First-principles data

HSE12s predicts that the (100) surface of B19 TiPd (Pmma) (6.8 Å film) (remark: doubtful: it includes the strain energy of another functional's geometry) has a surface formation energy of 1.89 J/m2.
HSE gives a (100)-oriented CoPd5 surface (Cmmm) (slab thickness = 3.8 Å) (remark: doubtful: it includes the strain energy of another functional's geometry) a surface formation energy of 1.52 J/m2.
r²SCAN gives a (100)-oriented Ta2WB2 surface (P4/mbm) (slab thickness = 12.1 Å) a surface formation energy of 3.92 J/m2.
MACE-MPA-0 (machine-learned potential) predicts that a (101)-oriented VMo surface (P4/nmm) (slab thickness = 10.9 Å) has a surface formation energy of 3.02 J/m2.